Computed values

r2SCAN predicts that Ag2 S2 Si1 Te2 Zn1 in C2 has a volumetric mass density of 5.264 g/cm^3, a nearest-neighbor distance averaged over all atoms of 2.376 Å, a lattice constant a of 13.67 Å, a unit-cell parameter b of 5.645 Å, a unit-cell edge length c of 5.584 Å and an angle between the a and c axes of the conventional cell of 113.0 deg.
r2SCAN gives Sc3CoIn3Ge2 in P-62m a volumetric mass density of 6.567 g/cm^3, a nearest-neighbor distance averaged over all atoms of 2.712 Å, a lattice constant a of 7.041 Å, a unit-cell edge length c of 4.025 Å and a mean In-site bond distance (CN = 12) of 2.984 Å.
r2SCAN gives Y3CuAg2Sn3 in P-62m a volumetric mass density of 7.346 g/cm^3, a nearest-neighbor distance averaged over all atoms of 2.867 Å, a lattice constant a of 7.565 Å, a unit-cell edge length c of 4.114 Å and a mean Sn-site bond distance (CN = 6) of 2.995 Å.
r2SCAN gives Fe5 Hf4 Y1 in P4/mmm a volumetric mass density of 11.44 g/cm^3, a nearest-neighbor distance averaged over all atoms of 2.689 Å, a lattice constant a of 3.144 Å, a unit-cell edge length c of 15.89 Å and a mean distance between the Fe site and its first-shell neighbors of 2.847 Å.
PBEsol predicts that Au1 Pt1 Ti1 in I4mm has a volumetric mass density of 15.32 g/cm^3, a nearest-neighbor distance averaged over all atoms of 2.693 Å, a lattice constant a of 3.341 Å, a unit-cell edge length c of 8.546 Å and a mean Pt-site bond distance (CN = 10) of 2.773 Å.
r2SCAN gives Ge1 Pt1 Si1 Ti1 in Pmn21 a volumetric mass density of 9.041 g/cm^3, a nearest-neighbor distance averaged over all atoms of 2.510 Å, a lattice constant a of 3.980 Å, a unit-cell parameter b of 6.031 Å, a unit-cell edge length c of 5.259 Å and a mean Pt-site bond distance (CN = 11) of 2.816 Å.
PBEsol gives Au1 Co4 Ni1 Sn2 in Amm2 a volumetric mass density of 11.37 g/cm^3, a nearest-neighbor distance averaged over all atoms of 2.550 Å, a lattice constant a of 4.253 Å, a unit-cell parameter b of 5.519 Å, a unit-cell edge length c of 9.069 Å and a mean Co-site bond distance (CN = 12) of 2.653 Å.
PBEsol gives Lu3Co2Zn in P4/mmm a volumetric mass density of 11.05 g/cm^3, a nearest-neighbor distance averaged over all atoms of 2.803 Å, a lattice constant a of 3.243 Å, a unit-cell edge length c of 10.12 Å and a mean distance between the Lu site and its first-shell neighbors of 2.999 Å.
r2SCAN gives Zr3Pd4Sb2As2 in I-42m a volumetric mass density of 7.626 g/cm^3, a nearest-neighbor distance averaged over all atoms of 2.656 Å, a lattice constant a of 6.316 Å, a unit-cell edge length c of 11.93 Å and a mean Pd-site bond distance (CN = 7) of 2.681 Å.
HSE06 predicts that O5 Sr4 Zn1 in I4 has a volumetric mass density of 5.168 g/cm^3, a nearest-neighbor distance averaged over all atoms of 2.323 Å, a lattice constant a of 7.848 Å, a unit-cell edge length c of 5.173 Å and a mean Sr-site bond distance (CN = 6) of 2.551 Å.
PBEsol predicts that DyInCu3Au in R3m has a volumetric mass density of 11.31 g/cm^3, a nearest-neighbor distance averaged over all atoms of 2.707 Å, a lattice constant a of 5.120 Å, a unit-cell edge length c of 12.91 Å and a mean In-site bond distance (CN = 16) of 3.065 Å.
PBEsol gives Cl1 N1 Re1 in P4/nmm a volumetric mass density of 8.488 g/cm^3, a nearest-neighbor distance averaged over all atoms of 2.273 Å, a lattice constant a of 3.380 Å, a unit-cell edge length c of 8.073 Å and a mean Re-site bond distance (CN = 4) of 2.008 Å.
r2SCAN gives Cr1 Ga1 Rh1 in P3m1 a volumetric mass density of 8.887 g/cm^3, a nearest-neighbor distance averaged over all atoms of 2.571 Å, a lattice constant a of 4.281 Å, a unit-cell edge length c of 5.290 Å and a mean Rh-site bond distance (CN = 14) of 2.809 Å.
r2SCAN predicts that Co1 Se1 in P42/mmc has a volumetric mass density of 6.652 g/cm^3, a nearest-neighbor distance averaged over all atoms of 2.301 Å, a lattice constant a of 3.250 Å, a unit-cell edge length c of 6.518 Å and a mean Se-site bond distance (CN = 4) of 2.301 Å. Experimentally, Co1 Se1 (P63/mmc) has a density of 7.65 g/cm³ (288 to 298 K).
r2SCAN predicts that Bi2 Ru1 in Pnnm has a volumetric mass density of 11.94 g/cm^3, a nearest-neighbor distance averaged over all atoms of 2.730 Å, a lattice constant a of 6.218 Å, a unit-cell parameter b of 6.960 Å, a unit-cell edge length c of 3.336 Å and a shortest interatomic distance involving Ru of 2.730 Å.
r2SCAN predicts that Cd3 In4 in R-3m (at 3 GPa) has a volumetric mass density of 8.001 g/cm^3, a nearest-neighbor distance averaged over all atoms of 3.101 Å and a volumetric change of -6.613 %.